compound & space group & theory & crystallographic density D$_x$ [g/cm³] & cohesive energy per atom [eV per atom] \\
\hline
LaIrH$_6$ & No. 205 & r2SCAN meta-GGA & 7.41 & 3.74 \\